Simulation summary

compound, symmetry, case, method, remark, distance from the F defect atom to the nearest Ni site of the perfect lattice [Å]
NiAl, Pm-3m, F at a vacancy of Ni near Ni on Al's site, DFT-r2SCAN, another form has nearly the same energy, 0.76